HSE06 predicts that the Si-W pair (SiHf–WHf) in monoclinic hafnia (P2₁/c, #14) (charge -1, spin 1/2, about C1 symmetry, nucleus: O with 1 W at 2.06 Å and 2 Hf at 2.09 to 2.14 Å, 2.06 Å from the atom with the most spin) (remark: may be spin-contaminated) has a ¹⁷O isotropic hyperfine coupling constant of 51.1 MHz, an axial component of the ¹⁷O hyperfine tensor, (A∥ − A_iso)/2 of 6.58 MHz, a C_Q(¹⁷O) of -2.20 MHz, a nuclear quadrupole coupling asymmetry η of 0.33, an integrated spin magnetization in the atom's Voronoi volume of 0.017 electrons and a s-orbital spin population in the atom's PAW sphere of -0.006 electrons.
HSE06 predicts that a Tc substitutional on Zr (TcZr) in monoclinic zirconium dioxide (P2₁/c, #14) (charge +2, spin 1/2, about C1 symmetry, nucleus: O with 1 Tc at 1.81 Å and 2 Zr at 2.27 to 2.28 Å, 1.81 Å from the atom with the most spin) has a ¹⁷O isotropic hyperfine coupling constant of 1.05 MHz, an axial component of the ¹⁷O hyperfine tensor, (A∥ − A_iso)/2 of -12.9 MHz, a C_Q(¹⁷O) of 5.30 MHz, a nuclear quadrupole coupling asymmetry η of 0.51, an integrated spin magnetization in the atom's Voronoi volume of 0.030 electrons and a p-orbital spin population in the atom's PAW sphere of 0.010 electrons.
PBEsol on HSE06 geometries gives Ir on Si's site in alpha-quartz SiO2 (P3221) (charge -1, spin 1, about C2 symmetry, nucleus: O with 2 Si at 1.60 to 1.62 Å, 4.34 Å from the atom with the most spin, mean of 2 alike) a ¹⁷O isotropic hyperfine coupling constant of -1.62 MHz, an axial component of the ¹⁷O hyperfine tensor, (A∥ − A_iso)/2 of -0.52 MHz, a C_Q(¹⁷O) of -4.68 MHz and an integrated spin magnetization in the atom's Voronoi volume of 0.006 electrons.
HSE06 gives Al on Hf's site next to Al on Zr's site in HfZrO4 (Pc) (polar orthorhombic phase, Hf and Zr in alternate (001) planes, charge -1, spin 1/2, about C1 symmetry, nucleus: O with 1 Al at 1.95 Å, 1 Hf at 2.04 Å and 1 Zr at 2.17 Å, 2.46 Å from the atom with the most spin) (remark: this charge is never the stable one) a ¹⁷O isotropic hyperfine coupling constant of -19.4 MHz, an axial component of the ¹⁷O hyperfine tensor, (A∥ − A_iso)/2 of -16.6 MHz, a C_Q(¹⁷O) of -1.25 MHz, a nuclear quadrupole coupling asymmetry η of 0.38, an integrated spin magnetization in the atom's Voronoi volume of 0.096 electrons and a s-orbital spin population in the atom's PAW sphere of 0.003 electrons.
PBEsol on HSE06 geometries gives the Si-Y pair (SiAl–YAl) in alpha-aluminum oxide (R3̄c, #167) (charge 0, spin 1/2, about C3 symmetry, nucleus: O with 2 Al at 1.77 to 1.79 Å and 1 Y at 2.17 Å, 2.35 Å from the atom with the most spin, mean of 3 alike) (remark: this charge is never the stable one) a ¹⁷O isotropic hyperfine coupling constant of -75.1 MHz, an axial component of the ¹⁷O hyperfine tensor, (A∥ − A_iso)/2 of -15.2 MHz, a C_Q(¹⁷O) of -2.88 MHz and an integrated spin magnetization in the atom's Voronoi volume of 0.108 electrons.
HSE06 gives the Y-vacancy pair (YHf–VO) in hafnon (hafnium silicate) (charge 0, spin 1/2, about Cs symmetry, nucleus: O with 1 Si at 1.63 Å and 2 Hf at 2.11 to 2.31 Å, 3.29 Å from the atom with the most spin, mean of 2 alike) (remark: this charge is never the stable one) a ¹⁷O isotropic hyperfine coupling constant of -3.92 MHz, an axial component of the ¹⁷O hyperfine tensor, (A∥ − A_iso)/2 of -1.66 MHz, an integrated spin magnetization in the atom's Voronoi volume of 0.019 electrons, a s-orbital spin population in the atom's PAW sphere of 0.001 electrons and a p-orbital spin population in the atom's PAW sphere of 0.007 electrons.
DD-PBE0 on HSE06 geometries predicts that a Bi substitutional on Sn (BiSn) in rutile tin dioxide (charge 0, spin 1/2, about D2h symmetry, nucleus: O with 2 Sn at 2.04 Å and 1 Bi at 2.16 Å, 2.16 Å from the atom with the most spin, mean of 2 alike) has a ¹⁷O isotropic hyperfine coupling constant of -84.9 MHz, an axial component of the ¹⁷O hyperfine tensor, (A∥ − A_iso)/2 of -14.9 MHz, a C_Q(¹⁷O) of 6.56 MHz and an integrated spin magnetization in the atom's Voronoi volume of 0.091 electrons.
r2SCAN on HSE06 geometries predicts that Mg on Ga's site next to Mg on Ga's site in β-Ga2O3 (C2/m) (charge +1, spin 3/2, on the Ga site with 6 O at a mean 2.00 Å and the Ga site with 6 O at a mean 2.00 Å, about C1 symmetry, nucleus: O with 2 Ga at 1.91 to 2.10 Å and 1 Mg at 2.14 Å, 3.15 Å from the atom with the most spin) (remark: in a test radical the isotropic part was over 25% off the all-electron value) has a ¹⁷O isotropic hyperfine coupling constant of -31.3 MHz and an axial component of the ¹⁷O hyperfine tensor, (A∥ − A_iso)/2 of -37.8 MHz.